compound  space group  theory  formation energy [eV/atom]
Sr5Sb2O2  Ima2, no. 46  r²SCAN+rVV10  -2.0